| formula | case | functional | remark | d(O–V) [Å] | H···A hydrogen-bond length (accepted from O) [Å] | height above the topmost non-hydrogen atom of the adsorbate-free surface [Å] |
|---|---|---|---|---|---|---|
| (0001)-oriented α-Al2O3 with its surface hydroxylated to 15.3 bridging OH per nm² | O atom (in C6H14O3V; bonded to V; accepting an H bond from O) of the adsorbed product of the step O-H* + VO(OiPr)3 → O-VO(OiPr)2* + iPrOH, coverage 0.73 per nm² | r2SCAN+rVV10 | the product may have lower forms | 1.60 | 1.94 | 2.5 |